ZnCdPd<sub>2</sub> (#123) was studied in r2SCAN meta-GGA, where its resistivity at 300 K of a square wire 8 nm wide in r2SCAN equals 14.5 μΩ cm.